With AM05, we obtain for Pb substituting for Mg in Mg2Pd3Sn3 [P63/mcm] (1 in 8) (remark: doubtful: it includes the strain energy of another functional's geometry) a substitution energy of 1.36 eV.
With HSE06, we obtain for BaGe2 (barium digermanide) [P4_332] a computed band gap of 0.47 eV. When BaGe2 (orthorhombic, Pnma) is measured, the band gap is 1.0 eV.